- PdTeSe in #11: r2SCAN ρ_calc 7.627 g/cm3, mean nearest-neighbour distance 2.601 Å, unit-cell edge length a 5.115 Å, b-axis length 3.921 Å, length of lattice vector c 6.806 Å, conventional unit-cell parameter β 93.03 deg
- Sc2C in P63/mmc: PBEsol ρ_calc 3.201 g/cm3, mean nearest-neighbour distance 2.252 Å, unit-cell edge length a 3.276 Å, length of lattice vector c 11.38 Å, shortest Sc–X distance (X any atom) 2.252 Å